LaAuSb2 (space group No. 129) was studied in rVV10, where its compressional wave velocity vp equals 3.30 km/s, its transverse sound velocity equals 1.65 km/s and its characteristic Debye temperature Θ equals 182 K.

C15 MgCu2 was studied in DFT-r2SCAN, where its compressional wave velocity vp equals 5.13 km/s, its transverse sound velocity equals 2.61 km/s and its characteristic Debye temperature Θ equals 360 K. In the lab, MgCu2 (Fd-3m) shows a Debye temperature of 336 K (C15, from elastic constants).